Task: estimate the DFT (PBE) result for a neutral yttrium antisite on the lead site in YAuPb (F-43m) (24-atom cell) (remark: doubtful).
Answer: electronic DOS in a window of about ±0.4 eV centered on the Fermi energy 0.290 states/eV per atom

Q: What does r2SCAN+rVV10 give for a neutral hydrogen interstitial defect in Ni₂SbTe₂ (P6₃/mmc) (30-atom cell)?
A: The electronic DOS in a window of about ±0.4 eV centered on the Fermi energy is 0.467 states/eV per atom.

Task: estimate the DFT (PBEsol) result for a neutral vacant hydrogen site (2-fold site) in K₂PdH₄ (I4/mmm) (35-atom cell).
Answer: electronic DOS in a window of about ±0.4 eV centered on the Fermi energy 0.190 states/eV per atom

Q: What does vdW-DF-cx give for HfRhSi (P-62m)?
A: The electronic DOS in a window of about ±0.4 eV centered on the Fermi energy is 0.547 states/eV per atom.

Task: estimate the DFT (PBE) result for substitutional lead on the scandium site in YSc₂N₃ (I4/mmm) (1 in 10) (remark: doubtful).
Answer: electronic DOS in a window of about ±0.4 eV centered on the Fermi energy 0.114 states/eV per atom

Q: What does optB88-vdW give for Hf₂SSeTe₂ (P3m1) (remark: doubtful: the average over energy may be far from the value at the Fermi level itself, and can even change the other way)?
A: The electronic DOS in a window of about ±0.4 eV centered on the Fermi energy is 0.385 states/eV per atom.

Q: What does DFT (PBEsol) give for YTh3N4 (Pm-3m)?
A: The electronic DOS in a window of about ±0.4 eV centered on the Fermi energy is 0.376 states/eV per atom, the Hill-averaged shear modulus G_H is 97.47 GPa, the Hill-averaged Young's modulus is 249.2 GPa, the largest normal-mode wavenumber at the simulation cell's Brillouin-zone center is 373.5 1/cm, the Poisson's ratio ν_H in the Hill approximation is 0.278 and the longitudinal sound velocity v_l (polycrystalline) is 5.444 km/s.

Task: estimate the DFT-LDA result for substitutional zinc on the nickel site in NiSi (nickel monosilicide) (Pmmn) (under +0.75% of biaxial strain in the (001) plane, 12.5% Zn).
Answer: electronic DOS in a window of about ±0.4 eV centered on the Fermi energy 0.385 states/eV per atom

Q: What does DFT (PBE) give for substitutional gold on the cobalt site (site 1 of 2) in Co₂NiAgAl₄ (Pmmm) (12.5% Au)?
A: The electronic DOS in a window of about ±0.4 eV centered on the Fermi energy is 0.467 states/eV per atom, the near-E_F spin polarization is -7.72 %, the total spin magnetic moment of the cell is 3.163 Bohr magnetons and the largest atomic spin magnetic moment is 0.614 Bohr magnetons.

Task: estimate the DFT (PBEsol) result for a neutral vacant tin site in AuSn₂ (Fm-3m) (24-atom cell).
Answer: electronic DOS in a window of about ±0.4 eV centered on the Fermi energy 0.447 states/eV per atom

Task: estimate the DFT-LDA result for substitutional boron on the nitrogen site in Hf₂Mo₂CN (Cmmm) (1 in 4).
Answer: electronic DOS in a window of about ±0.4 eV centered on the Fermi energy 0.602 states/eV per atom

Task: estimate the DFT (PBE) result for a neutral vacant yttrium site in CaYPS (Pmmm) (under -1.6% of biaxial strain in the (100) plane (on the ordered crystal's own axes), 32-atom cell).
Answer: electronic DOS in a window of about ±0.4 eV centered on the Fermi energy 0.226 states/eV per atom

Q: What does DFT (PBEsol) give for Nb₂AlN₃ (C2/m)?
A: The electronic DOS in a window of about ±0.4 eV centered on the Fermi energy is 0.326 states/eV per atom.

Q: What does revPBE give for CoNiSi₄ (Pmmn)?
A: The electronic DOS in a window of about ±0.4 eV centered on the Fermi energy is 0.201 states/eV per atom.

Task: estimate the DFT (PBE) result for Ru (ruthenium) (Fm-3m).
Answer: electronic DOS in a window of about ±0.4 eV centered on the Fermi energy 1.012 states/eV per atom

Q: What does DFT (PBEsol) give for Ti2SiGe (Pmmm)?
A: The electronic DOS in a window of about ±0.4 eV centered on the Fermi energy is 0.661 states/eV per atom.

Task: estimate the DFT (PBEsol) result for substitutional tantalum on the titanium site (site 1 of 2) in HfWTi₂O₈ (Pm) (1 in 8).
Answer: electronic DOS in a window of about ±0.4 eV centered on the Fermi energy 0.145 states/eV per atom

Task: estimate the DFT-LDA result for IrWO₅ (Amm2).
Answer: electronic DOS in a window of about ±0.4 eV centered on the Fermi energy 0.300 states/eV per atom

Task: estimate the DFT (PBEsol) result for substitutional gallium on the cobalt site in CoNiAl₂ (P4/mmm) (1 in 8).
Answer: electronic DOS in a window of about ±0.4 eV centered on the Fermi energy 0.488 states/eV per atom, near-E_F spin polarization -1.76 %, total spin magnetic moment of the cell 2.151 Bohr magnetons and largest atomic spin magnetic moment 0.454 Bohr magnetons

Task: estimate the r2SCAN meta-GGA result for substitutional silver on the copper site in B2 PdCu (1 in 16).
Answer: electronic DOS in a window of about ±0.4 eV centered on the Fermi energy 0.579 states/eV per atom

Q: What does TPSS give for MoSi₇C₈ (R3m)?
A: The electronic DOS in a window of about ±0.4 eV centered on the Fermi energy is 0.121 states/eV per atom.

Q: What does DFT (PBEsol) give for Sn substituting for Ga (site 2 of 6) in Ga6N5As (P3m1) (5.56% Sn)?
A: The electronic DOS in a window of about ±0.4 eV centered on the Fermi energy is 0.106 states/eV per atom.

Task: estimate the r2SCAN meta-GGA result for TaNbRu₆ (C2/m).
Answer: electronic DOS in a window of about ±0.4 eV centered on the Fermi energy 0.991 states/eV per atom

Task: estimate the r2SCAN+rVV10 result for Sr₂Pd₂In (C2/c).
Answer: electronic DOS in a window of about ±0.4 eV centered on the Fermi energy 0.435 states/eV per atom

Task: estimate the DFT (PBE) result for substitutional zirconium on the tantalum site (3-fold site) in Ta₂NbN₃ (P-6) (25% Zr).
Answer: electronic DOS in a window of about ±0.4 eV centered on the Fermi energy 0.139 states/eV per atom

Q: What does optB86b-vdW give for Sn₃Si₅ (R3)?
A: The electronic DOS in a window of about ±0.4 eV centered on the Fermi energy is 0.243 states/eV per atom.

Q: What does optB86b-vdW give for TaSn₃Se₈ (C2/m) (remark: doubtful)?
A: The electronic DOS in a window of about ±0.4 eV centered on the Fermi energy is 0.305 states/eV per atom.

Task: estimate the DFT (PBE) result for a neutral vacant carbon site (site 2 of 2) in Zr₅Al₂C₃ (R-3m) (30-atom cell).
Answer: electronic DOS in a window of about ±0.4 eV centered on the Fermi energy 0.435 states/eV per atom

Task: estimate the WC result for substitutional boron on the carbon site in Hf₂ZrCN (R3m) (25% B).
Answer: electronic DOS in a window of about ±0.4 eV centered on the Fermi energy 0.529 states/eV per atom

Task: estimate the AM05 result for substitutional copper on the lithium site in LiAg₃ (P6₃/mmc) (25% Cu) (remark: doubtful).
Answer: electronic DOS in a window of about ±0.4 eV centered on the Fermi energy 0.288 states/eV per atom

Task: estimate the r2SCAN meta-GGA result for SnSb₂S₂Te₂ (R-3m) (remark: doubtful: the average over energy may be far from the value at the Fermi level itself, and can even change the other way).
Answer: electronic DOS in a window of about ±0.4 eV centered on the Fermi energy 0.351 states/eV per atom

Task: estimate the DFT (PBEsol) result for NaAlSi (P4/nmm) (under +0.75% of biaxial strain in the (001) plane).
Answer: electronic DOS in a window of about ±0.4 eV centered on the Fermi energy 0.152 states/eV per atom